Simulation summary

r2SCAN+rVV10//rev-vdW-DF2 run on Si-terminated hexagonal MoSi2(10-11) with adsorbed H2 (remark: the same calculation in rev-vdW-DF2 missed its lab check on binding energies) finished: harmonic Gibbs free energy of adsorption at 10 Pa and 200 °C = 0.62 eV, harmonic Gibbs free energy of adsorption at 10 Pa and 300 °C = 0.75 eV, harmonic Gibbs free energy of adsorption at 10 Pa and 400 °C = 0.88 eV
rev-vdW-DF2 run on HCHO adsorbed on Mo(321) (remark: this method missed its lab check on binding energies) finished: harmonic Gibbs free energy of adsorption at 10 Pa and 200 °C = -1.25 eV, harmonic Gibbs free energy of adsorption at 10 Pa and 300 °C = -0.99 eV, harmonic Gibbs free energy of adsorption at 10 Pa and 400 °C = -0.73 eV
RPBE//rev-vdW-DF2 run on CH2CO adsorbed on Ir(111) (remark: the same calculation in rev-vdW-DF2 missed its lab check on binding energies) finished: harmonic Gibbs free energy of adsorption at 10 Pa and 200 °C = 0.54 eV, harmonic Gibbs free energy of adsorption at 10 Pa and 300 °C = 0.82 eV, harmonic Gibbs free energy of adsorption at 10 Pa and 400 °C = 1.10 eV
r2SCAN+rVV10//rev-vdW-DF2 run on N2 adsorbed on the Rh(211) surface (remark: the same calculation in rev-vdW-DF2 missed its lab check on binding energies; the slab's lower magnetic state isn't used) finished: harmonic Gibbs free energy of adsorption at 10 Pa and 200 °C = 0.13 eV, harmonic Gibbs free energy of adsorption at 10 Pa and 300 °C = 0.34 eV, harmonic Gibbs free energy of adsorption at 10 Pa and 400 °C = 0.55 eV
RPBE//rev-vdW-DF2 run on CH3CH2NHCH3 adsorbed on Ni-terminated δ-Ni2Si(100) (axes b < a < c) (remark: the same calculation in rev-vdW-DF2 missed its lab check on binding energies) finished: harmonic Gibbs free energy of adsorption at 10 Pa and 200 °C = 0.70 eV, harmonic Gibbs free energy of adsorption at 10 Pa and 300 °C = 0.96 eV, harmonic Gibbs free energy of adsorption at 10 Pa and 400 °C = 1.22 eV
rev-vdW-DF2 run on Co(iPr-dad)2 adsorbed on Co/Si-terminated CoSi(100), iPr-dad: 1,4-diisopropyl-1,4-diazabutadiene (remark: this method missed its lab check on binding energies; an adsorbed state has a lower form, perhaps behind a barrier) finished: harmonic Gibbs free energy of adsorption at 10 Pa and 200 °C = -0.34 eV, harmonic Gibbs free energy of adsorption at 10 Pa and 300 °C = 0.04 eV, harmonic Gibbs free energy of adsorption at 10 Pa and 400 °C = 0.42 eV
r2SCAN+rVV10//rev-vdW-DF2 run on SiH3I(ads) on Mo3Si(110) with Si termination (remark: the same calculation in rev-vdW-DF2 missed its lab check on binding energies; some starts fell apart, so it may be short-lived) finished: harmonic Gibbs free energy of adsorption at 10 Pa and 200 °C = -0.56 eV, harmonic Gibbs free energy of adsorption at 10 Pa and 300 °C = -0.30 eV, harmonic Gibbs free energy of adsorption at 10 Pa and 400 °C = -0.04 eV
rev-vdW-DF2 run on HCN adsorbed on the Ru(10-11) surface (remark: this method missed its lab check on binding energies) finished: harmonic Gibbs free energy of adsorption at 10 Pa and 200 °C = -1.21 eV, harmonic Gibbs free energy of adsorption at 10 Pa and 300 °C = -0.95 eV, harmonic Gibbs free energy of adsorption at 10 Pa and 400 °C = -0.70 eV
optB88-vdW//rev-vdW-DF2 run on O3 adsorbed on the Ni(111) surface (remark: the same calculation in rev-vdW-DF2 missed its lab check on binding energies; a stray imaginary mode, so a lower structure may lie near; some starts fell apart, so it may be short-lived) finished: harmonic Gibbs free energy of adsorption at 10 Pa and 200 °C = -1.88 eV, harmonic Gibbs free energy of adsorption at 10 Pa and 300 °C = -1.64 eV, harmonic Gibbs free energy of adsorption at 10 Pa and 400 °C = -1.40 eV
optB88-vdW//rev-vdW-DF2 run on C2H6(ads) on CoSi2(111) with Si termination (remark: the same calculation in rev-vdW-DF2 missed its lab check on binding energies) finished: harmonic Gibbs free energy of adsorption at 10 Pa and 200 °C = 0.68 eV, harmonic Gibbs free energy of adsorption at 10 Pa and 300 °C = 0.87 eV, harmonic Gibbs free energy of adsorption at 10 Pa and 400 °C = 1.04 eV
rev-vdW-DF2 run on AlI on Al-terminated γ-TiAl(110) (remark: this method missed its lab check on binding energies) finished: harmonic Gibbs free energy of adsorption at 10 Pa and 200 °C = -1.24 eV, harmonic Gibbs free energy of adsorption at 10 Pa and 300 °C = -1.00 eV, harmonic Gibbs free energy of adsorption at 10 Pa and 400 °C = -0.75 eV
rev-vdW-DF2 run on AlH2(CH3)(ads) on Al3Ta(110) with Al termination (remark: this method missed its lab check on binding energies) finished: harmonic Gibbs free energy of adsorption at 10 Pa and 200 °C = -0.82 eV, harmonic Gibbs free energy of adsorption at 10 Pa and 300 °C = -0.55 eV, harmonic Gibbs free energy of adsorption at 10 Pa and 400 °C = -0.28 eV
optB88-vdW//rev-vdW-DF2 run on Co(iPr-amd)2 adsorbed on Co(0001), iPr-amd: N,N'-diisopropylacetamidinate (remark: the same calculation in rev-vdW-DF2 missed its lab check on binding energies) finished: harmonic Gibbs free energy of adsorption at 10 Pa and 200 °C = -1.56 eV, harmonic Gibbs free energy of adsorption at 10 Pa and 300 °C = -1.20 eV, harmonic Gibbs free energy of adsorption at 10 Pa and 400 °C = -0.84 eV
r2SCAN+rVV10//rev-vdW-DF2 run on SiCl3CH2CHCH2 on the Ni/Si-terminated (111) surface of NiSi (remark: the same calculation in rev-vdW-DF2 missed its lab check on binding energies) finished: harmonic Gibbs free energy of adsorption at 10 Pa and 200 °C = -0.53 eV, harmonic Gibbs free energy of adsorption at 10 Pa and 300 °C = -0.22 eV, harmonic Gibbs free energy of adsorption at 10 Pa and 400 °C = 0.09 eV
rev-vdW-DF2 run on C2H2 on the Si/Ti-terminated (0001) surface of Ti5Si3 (remark: this method missed its lab check on binding energies; the program warned about an electronic state) finished: harmonic Gibbs free energy of adsorption at 10 Pa and 200 °C = -3.11 eV, harmonic Gibbs free energy of adsorption at 10 Pa and 300 °C = -2.85 eV, harmonic Gibbs free energy of adsorption at 10 Pa and 400 °C = -2.59 eV
optB88-vdW//rev-vdW-DF2 run on Si2H6 adsorbed on C49 TiSi2(021) with Si termination (a < c < b setting) (remark: the same calculation in rev-vdW-DF2 missed its lab check on binding energies) finished: harmonic Gibbs free energy of adsorption at 10 Pa and 200 °C = 0.77 eV, harmonic Gibbs free energy of adsorption at 10 Pa and 300 °C = 1.00 eV, harmonic Gibbs free energy of adsorption at 10 Pa and 400 °C = 1.23 eV
r2SCAN+rVV10//rev-vdW-DF2 run on Al(N(CH3)2)2F adsorbed on the Al/Rh-terminated RhAl(110) surface (remark: the same calculation in rev-vdW-DF2 missed its lab check on binding energies) finished: harmonic Gibbs free energy of adsorption at 10 Pa and 200 °C = -1.40 eV, harmonic Gibbs free energy of adsorption at 10 Pa and 300 °C = -1.08 eV, harmonic Gibbs free energy of adsorption at 10 Pa and 400 °C = -0.77 eV
r2SCAN+rVV10//rev-vdW-DF2 run on SiH2I2 adsorbed on Si-terminated ZrSi2(021) (axes c < a < b) (remark: the same calculation in rev-vdW-DF2 missed its lab check on binding energies; some starts fell apart, so it may be short-lived) finished: harmonic Gibbs free energy of adsorption at 10 Pa and 200 °C = 0.63 eV, harmonic Gibbs free energy of adsorption at 10 Pa and 300 °C = 0.89 eV, harmonic Gibbs free energy of adsorption at 10 Pa and 400 °C = 1.14 eV
optB88-vdW//rev-vdW-DF2 run on Al(N(CH₃)₂)2Cl on Al-terminated RuAl(100) (remark: the same calculation in rev-vdW-DF2 missed its lab check on binding energies) finished: harmonic Gibbs free energy of adsorption at 10 Pa and 200 °C = -1.64 eV, harmonic Gibbs free energy of adsorption at 10 Pa and 300 °C = -1.31 eV, harmonic Gibbs free energy of adsorption at 10 Pa and 400 °C = -0.99 eV
r2SCAN+rVV10//rev-vdW-DF2 run on cyclo[CH(SiI3)CHCHCHCH] on Ru/Si-terminated CsCl-type RuSi(110) (remark: the same calculation in rev-vdW-DF2 missed its lab check on binding energies) finished: harmonic Gibbs free energy of adsorption at 10 Pa and 200 °C = -0.11 eV, harmonic Gibbs free energy of adsorption at 10 Pa and 300 °C = 0.21 eV, harmonic Gibbs free energy of adsorption at 10 Pa and 400 °C = 0.54 eV
RPBE//rev-vdW-DF2 run on Al(N(CH3)2)2Cl adsorbed on the Al/Ni-terminated NiAl(110) surface (remark: the same calculation in rev-vdW-DF2 missed its lab check on binding energies) finished: harmonic Gibbs free energy of adsorption at 10 Pa and 200 °C = 0.54 eV, harmonic Gibbs free energy of adsorption at 10 Pa and 300 °C = 0.86 eV, harmonic Gibbs free energy of adsorption at 10 Pa and 400 °C = 1.18 eV
rev-vdW-DF2 run on SiCl4 adsorbed on the Si-terminated (112) surface of tetragonal WSi2 (remark: this method missed its lab check on binding energies) finished: harmonic Gibbs free energy of adsorption at 10 Pa and 200 °C = 0.76 eV, harmonic Gibbs free energy of adsorption at 10 Pa and 300 °C = 0.99 eV, harmonic Gibbs free energy of adsorption at 10 Pa and 400 °C = 1.22 eV
optB88-vdW//rev-vdW-DF2 run on Ti(N(CH3)2)4/Al3Ti(110) (Al-terminated) (remark: the same calculation in rev-vdW-DF2 missed its lab check on binding energies) finished: harmonic Gibbs free energy of adsorption at 10 Pa and 200 °C = 0.27 eV, harmonic Gibbs free energy of adsorption at 10 Pa and 300 °C = 0.66 eV, harmonic Gibbs free energy of adsorption at 10 Pa and 400 °C = 1.04 eV
optB88-vdW//rev-vdW-DF2 run on SiCl4(ads) on TaSi2(10-12) with Si termination (remark: the same calculation in rev-vdW-DF2 missed its lab check on binding energies) finished: harmonic Gibbs free energy of adsorption at 10 Pa and 200 °C = 0.65 eV, harmonic Gibbs free energy of adsorption at 10 Pa and 300 °C = 0.88 eV, harmonic Gibbs free energy of adsorption at 10 Pa and 400 °C = 1.11 eV